Calculated properties

With PET-MAD-S 1.6 (machine-learned potential), we obtain for Al4P2AsSb (R3m) an elastic constant C44 of 34.82 GPa, a Poisson's ratio (Hill average) of 0.263, a Vickers hardness (empirical estimate) of 5.746 GPa, a longitudinal speed of sound in a polycrystal of 6.008 km/s, a transverse speed of sound in a polycrystal of 3.405 km/s and an elastic Debye temperature of 395.4 K.
Calculations on Ga substituting for Si in ZnSiSb2 (P3m1) (11.1% Ga) with DFT (PBE) yield a density of states within about 0.4 eV of the Fermi level of 0.255 states/eV per atom.
Calculations on the (001) surface of Sc2AlN3 (Immm) (13.7 Å film) with DFT (PBEsol) yield a surface energy of 2.82 J/m2.
Calculations on the SnSi4C3Ge2 (100) surface (I-4m2) (film thickness 6.9 Å) with DFT-LDA yield a work function of 4.79 eV.
With DFT (PBEsol), we obtain for In6As5Sb (Cm) a calculated band gap of 0.00 eV.
With DFT (PBEsol), we obtain for the (001) surface of AuSn2 (Pbca) (11.8 Å film) a work function of 4.35 eV.
With DFT (PBEsol), we obtain for the AuCuSn2 (10-10) surface (P-3m1) (film thickness 14.7 Å) a work function of 4.32 eV.
Calculations on a neutral selenium-on-sulfur antisite defect (SeS) (site 1 of 2) in Cd5S2SeTe2 (Cm) (vs. pure elements, 30 atoms/cell) with MACE-MPA-0+D3(BJ) (machine-learned potential) yield a formation energy of 0.10 eV.
With PET-OMAD-S+D3(BJ) (machine-learned potential), we obtain for Sn2S3Se (Pm) a volume of 21.8 Å³/atom.
Calculations on FeNi2 (Pmmm) with MACE-MPA-0 (machine-learned potential) (remark: without LO-TO splitting) yield a highest zone-center phonon of 249 cm-1.
With rev-vdW-DF2, we obtain for a nanosheet of TiFeCl6 (R3) (1L nanosheet) a calculated band gap of 0.00 eV.
With PET-OMat-S+D3(BJ) (machine-learned potential), we obtain for the cubic cadmium(II) sulfide (110) surface (F-43m) (film thickness 6.3 Å) a surface energy of 0.58 J/m2.
Calculations on hafnium ditelluride (P-3m1) with r2SCAN meta-GGA yield a density of states within about 0.2 eV of the Fermi level of 0.222 states/eV per atom and a mean Fermi velocity of 4.712 10⁵ m/s.
With PET-OMat-S (machine-learned potential), we obtain for a neutral nitrogen vacancy defect (VN) (site 2 of 4) in alpha-silicon nitride (N-rich limit, 28-atom supercell) a formation energy of 4.85 eV.
Calculations on a sheet of PbF4 (I4/mmm) (3 layers) with DFT-LDA (remark: doubtful) yield a hole mass (harmonic mean over directions) of 8.890 m_e.
Calculations on Fe9Co7 (Pm-3m) with DFT (PBE) yield a lattice constant a of 5.707 Å.
With DFT (PBE), we obtain for AlInO3 (R3c) a formation energy of -2.23 eV/atom.
With MACE-MPA-0 (machine-learned potential), we obtain for thallium bismuth selenide (R-3m) a formation energy of -0.47 eV/atom.
With WC, we obtain for a neutral oxygen vacancy defect (VO) in cubic K2Sn2O3 (vs. pure elements, 28 atoms/cell) (remark: doubtful: it includes the strain energy of another functional's geometry) a formation energy of 4.02 eV.
With r2SCAN meta-GGA, we obtain for a tungsten atom occupying a hafnium lattice site (WHf) in monoclinic hafnium dioxide (P2_1/c) (site fraction 1/8) a net spin moment of the cell of 2 μB and a largest spin moment on one atom of 0.892 μB.
With SevenNet-l3i5 (machine-learned potential), we obtain for Si2Te3S (C2) a bulk modulus of 15 GPa.
Calculations on In2AlPAs2 (Cm) with PBE0@PBE yield a calculated widest gap near the Fermi level of 2.040 eV and a calculated gap between filled and empty levels of 2.040 eV.
Calculations on a neutral titanium-on-bromine antisite defect (TiBr) in titanium tribromide (R-3) (32-site supercell) with PBE+D3(BJ) yield a mean outward shift of the defect site's first shell of neighbours of -0.131 Å and a largest shift of a host atom of 0.375 Å.
With PBE+D3(BJ), we obtain for a neutral S vacancy (site 4 of 4) in WMo3S8 (Pmm2) (24-atom cell, from the pure elements) a formation energy of 3.36 eV.
Calculations on TiTaC (Imma) with PET-OMAD-S (machine-learned potential) yield a lowest optical phonon at the zone centre (negative if imaginary) of 131.5 cm⁻¹.
With DFT (PBEsol), we obtain for the Li2NbBiO6 (11-20) surface (R-3) (film thickness 7.9 Å) an ionization potential of 7.04 eV.
Calculations on Cs2Au2I5Cl (I4mm) with r2SCAN meta-GGA yield an electron effective mass of 0.16 m_e.
Calculations on Hf2GeSiO8 (I-4) with DFT (PBE) yield a volume of 10.2 Å³/atom.
Calculations on NiPt7 (P4/mmm) (dopants far apart) with r2SCAN meta-GGA yield a shortest distance between the two Ni atoms of 3.884 Å.
Calculations on Bi substituting for Ti in Mn2TiSnO6 (R3) (1 in 4) with PBEsol+U yield a net spin moment of the cell of 1.001 μB and a largest spin moment on one atom of 4.635 μB.
Calculations on a sulfur atom occupying a bromine lattice site (SBr) in cesium bromide (I4/mmm) ((001)-oriented, in-plane biaxial strain of -1.5%, 1 of 16 sites doped) with PET-OMat-S (machine-learned potential) yield a substitution energy of 2.81 eV.
Calculations on the rock-salt scandium mononitride (001) surface (film thickness 13.6 Å) with rev-vdW-DF2 yield a work function of 3.82 eV.